When CaPt5 (P6/mmm, hexagonal) (cell and coordinates from the r²SCAN meta-GGA) is calculated with LAK + Boltzmann transport with a constant mean free path (remark: the same calculation in r2SCAN missed its lab check; the mean Hall coefficient's sign depends on the scattering that is assumed), the low-field ordinary Hall constant at 295 K for a field applied along the a direction (positive if hole-like) is -2.22 ×10⁻¹⁰ m³/C, the ordinary part of the weak-field Hall coefficient at 295 K for H//c (R_H < 0 if electron-like) is -0.518 ×10⁻¹⁰ m³/C and the ordinary Hall coefficient R_0 in the weak-field limit at 295 K, averaged over directions (negative for electron-like carriers) is -1.66 ×10⁻¹⁰ m³/C. We ran scalar-relativistic PBE0 on a single gas-phase pair of neutral Be and Sn atoms (collision: head-on, energy: CM frame, electronic state: lowest found) (remark: not checked against measurements) and found that its closest-approach distance at 1 eV is 1.774 Å, its closest-approach distance at 3 eV is 1.638 Å, its closest-approach distance at 10 eV is 1.387 Å, its closest-approach distance at 30 eV is 1.092 Å, its closest-approach distance at 100 eV is 0.804 Å and its closest-approach distance at 300 eV is 0.582 Å. When wurtzite Al0.75Sc0.25N with Si on 4.17% of the cation sites and C on 4.17% of the anion sites (no applied stress, one SQS realization with cell contents Al34Sc12Si2C2N46, uniformly poled (one domain)) is calculated with LDA (remark: the same calculation in r2SCAN+rVV10 missed its lab check), the d33 is 21.3 pm/V, the d31 is -7.6 pm/V, the d15 is -2.6 pm/V and the d33,f of a substrate-clamped film along the c axis is 12.03 pm/V. When the Si_i defect in diamond-cubic germanium (Fd-3m, cubic) (defects of charge +2 at 1×10²⁰ cm⁻³, 300 K, single-mode relaxation time approximation, no scattering by free electrons or holes) is calculated with r2SCAN + T-matrix and Boltzmann transport (remark: this method missed its lab check on dopants that give free carriers), the frequency below which phonons contribute 50% of κ_L is 1.1 THz and the cutoff phonon mean free path for 50% accumulation of κ_lat is 920 nm. When the reaction benzaldehyde → C7H6O* (in which the surface's O-Si bond parts) on amorphous SiO2 surface with an OH density of 4.1 nm⁻² (1.45 nm² supercell, gas pressure 10 Pa) is calculated with transition-state theory on ωB97M-V//r2SCAN+rVV10 (remark: r2SCAN+rVV10 missed its lab check on sticking probabilities; one patch of a glass that a learned potential made; the slab has a lower form), the common logarithm of the net per-site reaction rate in s⁻¹ at 150 °C, competition from other reactions ignored is -12.3, the common logarithm of the net per-site reaction rate in s⁻¹ at 250 °C, competition from other reactions ignored is -10.0, the common logarithm of the net per-site reaction rate in s⁻¹ at 350 °C, competition from other reactions ignored is -8.7 and the common logarithm of the net per-site reaction rate in s⁻¹ at 450 °C, competition from other reactions ignored is -7.7. We ran HSE06 on substitutional hydrogen on an oxygen site, H_O, in amorphous indium gallium zinc oxide (In:Ga:Zn = 4:1:1) (E_F − E_CBM = 0, vs. ½O2 and ½H2) (remark: a learned potential made the glass; not checked against measurements) and found that its formation energy standard deviation among defect sites, charge +1 is 0.35 eV. We ran HSE06 + transition-state theory with a kT/h prefactor on O vacancy in the vicinity of the a-Al2O3/a-ZrO2 interface (1.8 Å into the amorphous ZrO2 from interface 1, total charge +1, reaction: H in the O vacancy → the vacancy + H on a nearby anion) (remark: one path at one site in one model; an end point may not be fully relaxed; the path dips below its start; not checked against measurements) and found that its log10 of the zero-point-energy-corrected forward reaction frequency in Hz (s⁻¹) at 125 °C is -26.9 and its log10 of the zero-point-energy-corrected forward reaction frequency in Hz (s⁻¹) at 400 °C is -10.4. We ran r2SCAN+rVV10//rev-vdW-DF2 on bond scission in SiCl3I* yielding SiCl2I* + Cl* on Si-terminated TiSi(210) (axes chosen so that b < c < a) (remark: the same calculation in rev-vdW-DF2 missed its lab check; DFT didn't follow the whole path) and found that its activation energy from the adsorbed reactant is 0.34 eV and its apparent activation barrier, referenced to the gas-phase reactant is -0.49 eV. We ran r2SCAN on HSE06 geometries on the Y_Si defect in beta-silicon nitride (charge -2, spin 1/2, about Cs symmetry, nucleus: Si with 4 N at 1.71 to 1.74 Å, 4.63 Å from the atom with the most spin) (remark: this charge is never the stable one) and found that its Voronoi spin population of the atom is 0.029 electrons. We ran r2SCAN+rVV10 on Pca2₁ Hf0.5Zr0.5O2 with 6.25% Ti on the cation sites ((001) thin film, in-plane biaxial strain -3%, one Hf15Zr15Ti2O64 quasirandom supercell, homogeneous ferroelectric switching along the polar/spacer layer-exchange path) and found that its volume per cation at the transition state is 31.86 Å³ and its computed band-gap energy (at the transition state) is 3.44 eV. When the gas-phase electron-impact dissociative ionization e + C6F14 → CF3CF2CF2CF2CF2CF2⁺ + F + 2e (parent molecule: perfluorohexane) is calculated with B2GP-PLYP-D3(BJ)//ωB97X-D3(BJ) (remark: this method's mean absolute error is over its lab check's limit), the thermodynamic threshold (T = 0 K) is 14.14 eV. We ran r2SCAN+rVV10 with PBEsol's Born charges and ε∞ on perovskite SrTiO3 with 1 Ti vacancy and 2 O vacancies in 4 formula units (lowest arrangement found, stress-free, space group P1, pseudocubic axes a ≤ b ≤ c, single domain at 0 K and fixed strain) (remark: this method missed its lab check; functionals disagree on whether it's polar; the cell is polar, so this may be a frozen ferroelectric's response; omits the quantum motion that keeps real SrTiO3 non-polar) and found that its lowest principal static dielectric constant is 21.5, its principal static dielectric constant ε_2 (ε_1 ≤ ε_2 ≤ ε_3) is 31.1 and its static dielectric constant κ along the highest-permittivity principal axis is 60.0. We ran rev-vdW-DF2 with spin-orbit coupling on a 5-layer stack of WSe2 in AbA BcB CbC BcB CbC stacking (sites lettered from the bottom, anions in capitals) (remark: not checked against measurements) and found that its E_v(Γ) vs. top-surface vacuum level is -5.040 eV, its wavefunction weight on layer 1 from the bottom at the valence band edge E_v is 4 %, its wavefunction weight on layer 2 from the bottom at the valence band edge E_v is 24 %, its wavefunction weight on layer 3 from the bottom at the valence band edge E_v is 38 %, its wavefunction weight on layer 4 from the bottom at the valence band edge E_v is 27 % and its wavefunction weight on layer 5 from the bottom at the valence band edge E_v is 6 %. We ran r2SCAN on r2SCAN+rVV10 geometries on a freestanding rutile-type TiO2 (P42/mnm) nanosheet with (001) faces and a thickness of 10 cation layers (1:1 replacement of oxygen by NH, 4 per side in a 84 Å² (2×2) cell) (remark: not checked against measurements; sensitive to the arrangement of H) and found that its abs. face-to-face vacuum-level offset is 0.02 eV. We ran r2SCAN (VASP) on Ge on Al's site at the antiphase boundary on (111) in Al3Sc (Pm-3m) (with a shift of 1/2[1-10]) (remark: not checked against measurements) and found that its E_seg at the site nearest the fault plane, negative for binding is -0.191 eV and its change in the fault energy per 1% of sites (of the Al sites, estimated for a dilute random solution) is -8.2 mJ/m². We ran ωB97M-V//ωB97X-D3(BJ) on the gas-phase dissociation CHBrI → CHI + Br (remark: not checked against measurements; a ground state's spin is unsure) and found that its bond strength (BDE, 0 K) is 3.00 eV. When interstitial H in amorphous InGaZnO4 (charge -1, as a hydroxyl whose O is bonded to Zn at 2.04 Å, Ga at 2.06 Å, Ga at 2.20 Å, with the next O 1.86 Å from H) is calculated with r2SCAN (remark: a learned potential made the glass; this method's wavenumbers just missed their lab check), the O-H stretching mode frequency (harmonic) is 3501 cm^-1, the O-H bond length is 0.977 Å and the Bader charge of H is 0.60 e. When methoxo(methyl)bis(methylcyclopentadienyl)hafnium adsorbed on a full inhibitor layer of aniline (bound by aniline + OH* → C6H6N* + H2O; 4.2 per nm²), less one molecule per cell, on amorphous HfO2 with 6.7 OH per nm² (1.19 nm² cell) is calculated with HSE06-D3(BJ)//r2SCAN+rVV10 (remark: not checked against measurements; one patch of a glass that a learned potential made), the adsorption energy for molecular (undissociated) adsorption, negative if favourable is -0.99 eV. When a wurtzite ZnO (11-20) slab model (space group P63mc, 3 cation layers, no substrate) (clean surface) is calculated with r2SCAN+rVV10 (remark: not checked against measurements), the ECoN in cation layer 1 from the surface (mean of both sides) is 2.9 and the ECoN in cation layer 2 from the surface (mean of both sides) is 4.0. We ran r2SCAN+rVV10 on one helium atom on suspended defect-free monolayer 1H-MoS2 (TS geometry for crossing the membrane) and found that its d_⊥ from the sheet midplane is 0.55 Å, its Bader charge on He is -0.10 e, its shortest distance between the guest He and the Mo atoms of the sheet is 1.82 Å, its average in-plane displacement of the opening's nearest atoms away from the guest is 0.16 Å, its largest atomic shift in the 2D host lattice is 0.20 Å and its sheet deformation energy is 1.08 eV. We ran PBE0-D3(BJ)//ωB97X-D3(BJ) on the gas-phase dissociation Ru(allyl)I(CO) → Ru(allyl)(CO) + I (remark: not checked against measurements) and found that its bond strength (BDE, 0 K) is 2.92 eV. We ran r2SCAN-D4//ωB97X-D3(BJ) on the gas-phase dissociative ionization e⁻ + i-C3F7OCH3 → CF3CF(O)CF3 + CH3⁺ + 2 e⁻ (parent molecule: heptafluoroisopropyl methyl ether) and found that its thermodynamic threshold (T = 0 K) is 13.42 eV. We ran harmonic transition-state theory on optB88-vdW//rev-vdW-DF2 on the reaction N2H4* + Cl* → NH2NH* + HCl* on Cu(111) (remark: the same calculation in rev-vdW-DF2 missed its lab check on barriers; a lower minimum lies just before the saddle) and found that its log10 of the forward rate constant in site⁻¹ s⁻¹ at 200 °C and unit coverages is 0.9, its log10 of the forward rate constant in site⁻¹ s⁻¹ at 300 °C and unit coverages is 2.8 and its log10 of the forward rate constant in site⁻¹ s⁻¹ at 400 °C and unit coverages is 4.1. When the aqueous cleavage of the Si-O bond of Si(CH3)-O at a corner of the cage Si4O6, whose other corners bear H (a cluster model of a low-k organosilicate) by H3PO4 (3 extra explicit H2O, [etchant] = 1 M, associative pathway) is calculated with ωB97M-V/SMD//B3LYP-D4 (remark: this method missed its lab check), the effective activation Gibbs energy at 25 °C (maximum rise above the lowest preceding minimum, reactants included) is 71.8 kJ mol⁻¹, the log10 of the Eyring rate constant per bond (s⁻¹) at 25 °C and 1 M etchant is 0.2 and the common logarithm of the per-bond second-order rate constant k_2 in L mol⁻¹ s⁻¹ (Eyring theory, 25 °C, infinite dilution) is 0.2. We ran r2SCAN+rVV10//rev-vdW-DF2 on MoO(HCl)(NH2)Cl2 bound to the (001) face of β-Mo2N terminated by both molybdenum and nitrogen (remark: the same calculation in rev-vdW-DF2 missed its lab check) and found that its formation energy (reference states: Mo(s), HCl(g), NH3(g), H2O(g), H2(g)) is -6.69 eV. When the reaction CHFClI(g) + e⁻ → CHFCl⁺(g) + I⁻(g) + e⁻ is calculated with r2SCAN-D4//ωB97X-D3(BJ) (remark: not checked against measurements), the thermodynamic threshold (T = 0 K) is 7.45 eV. When a ferroelectric o-phase (Pca21) Hf0.5Zr0.5O2 (001) layer between two grounded Mo (110) contacts (8 cation planes thick, ordered alloy, bcc Mo strained to fit the film, abrupt single-domain model, polarization counted from cubic fluorite, with 1/2 O added and 1/2 H added for each outermost cation at its top interface, polarized away from the top interface) is calculated with r2SCAN+rVV10 (remark: not checked against measurements), the out-of-plane polarization change ΔP_z from cubic fluorite to the film-center structure at zero field is 52.2 μC/cm², the electric displacement field at the center of the film is 51.2 μC/cm², the out-of-plane strain at the film center relative to bulk with the same in-plane lattice parameters is 0.0 % and the average out-of-plane polar cation–anion displacement in the bulk is 0.29 Å. We ran r2SCAN on an O atom (bonded to 4 In; 3.93 Å from the defect) at an O vacancy (charge 0; the missing O was bonded to 1 In, 1 Ga and 2 Zn; nearest metals Ga at 1.7 Å, In at 1.9 Å, Zn at 2.0 Å, Zn at 2.6 Å and Ga at 2.8 Å) in a-In–Ga–Zn–O with cation ratio In:Ga:Zn = 2:1:3 (remark: such values missed their lab check; a learned potential made the glass; it may ionize in a larger cell) and found that its ¹⁷O C_Q is -1.38 MHz and its quadrupolar asymmetry parameter η_Q is 0.68. We ran RPBE on Al_Ti-V_Ti pair in Al2Ti (Cmmm, orthorhombic) (cell chosen so that a < b) (remark: the same calculation in r2SCAN missed its lab check on diffusion in compounds; uses lower magnetic states in which it wasn't relaxed) and found that its migration barrier along the a axis is 2.13 eV, its Q_a (E_f + E_m), stoichiometric crystal at 300 °C is 4.31 eV, its migration barrier along c is 2.72 eV, its E_a of diffusion along [001], formation energy included, stoichiometric material at 300 °C is 4.90 eV and its c-direction migration barrier E_m (reference: lowest metastable intermediate on the path) is 2.54 eV. We ran PBEsol + Boltzmann transport with electron-phonon scattering on Li2MgPb (Fm-3m, cubic) (remark: the same calculation in r2SCAN missed its lab check on Hall coefficients for a constant mean free path; may not be converged; the functionals disagree on the Hall coefficient's sign) and found that its ordinary R_H at 295 K (low-field limit, negative if electron-like) is -0.278 ×10⁻¹⁰ m³/C and its phonon-limited μ_H(295 K) is 1.6 cm2/V·s. When the reaction Zr(hfac)3* + F* + Hhfac(g) → Zr(hfac)4* + HF(g) at a top Zr atom (originally bonded to 6 F) on β-ZrF4(-111) surface (1.80 nm² surface cell) is calculated with rev-vdW-DF2//r2SCAN+rVV10 (remark: not checked against measurements; a state may be metastable; crowded by its periodic images), the ΔE_uptake of the ligand is 0.71 eV. When 3-hexyne adsorbed on TiN(111) covered by a complete O layer continuing the N sublattice, with H on one third of the O atoms (0.93 nm² supercell, gas pressure 10 Pa) is calculated with transition-state theory on r2SCAN+rVV10 (remark: not checked against measurements), the lg θ_eq for molecular adsorption at 250 °C, with no reactions considered is -5.5.